GaNi₂Ti in P4/mmm, #123, (001) in-plane biaxial strain of -0.8%
functional: LAK
density of states within about 0.2 eV of the Fermi level: 0.714 states/eV per atom
mean Fermi velocity: 3.083 10⁵ m/s

Tl2AsBi in I-42d
functional: HSE06 hybrid DFT
density of states within about 0.2 eV of the Fermi level: 0.067 states/eV per atom

Ca₂O₆PtRu in C2/m, #12
functional: DFT-LDA
density of states within about 0.2 eV of the Fermi level: 0.450 states/eV per atom
spin polarisation near the Fermi level: 4.79 %
largest spin moment on one atom: 0.835 μB

CNNbW in P3m1, #156, at 9 GPa
functional: r2SCAN meta-GGA
density of states within about 0.2 eV of the Fermi level: 0.427 states/eV per atom

CaIrPtSn₄Sr in Amm2, #38, (001) in-plane biaxial strain of +1%
functional: DFT (PBEsol)
density of states within about 0.2 eV of the Fermi level: 0.388 states/eV per atom
energy relative to the unstrained cell: 2.486 meV/atom
mean in-plane stress, positive in tension: 1.658 GPa

B₃Zr₂ in Cmcm, #63
functional: r2SCAN meta-GGA
density of states within about 0.2 eV of the Fermi level: 0.356 states/eV per atom
shear modulus (Hill average): 187.6 GPa
Young's modulus (Hill average): 432.9 GPa
Poisson's ratio (Hill average): 0.154
longitudinal speed of sound in a polycrystal: 8.620 km/s
transverse speed of sound in a polycrystal: 5.513 km/s

AuFeSb₄ in P2/m, #10
functional: optB88-vdW
density of states within about 0.2 eV of the Fermi level: 0.491 states/eV per atom

Y2SbO2 in I4/mmm
functional: LAK
density of states within about 0.2 eV of the Fermi level: 0.123 states/eV per atom

INW, freestanding sheet
functional: PBEsol+SOC
density of states within about 0.2 eV of the Fermi level: 0.520 states/eV per atom

ordered Mg₀.₂Cd₀.₈O in I4/m, #87, uniaxial strain ∥ [100]: +2%, transverse dimensions constant
functional: DFT (PBEsol)
density of states within about 0.2 eV of the Fermi level: 0.132 states/eV per atom
uniaxial stress, positive in tension: 3.862 GPa

Sc2O in P63mc
functional: r2SCAN meta-GGA
density of states within about 0.2 eV of the Fermi level: 0.900 states/eV per atom

A15 AuNb₃, uniaxial strain ∥ [001]: -0.75%
functional: optB88-vdW
density of states within about 0.2 eV of the Fermi level: 1.456 states/eV per atom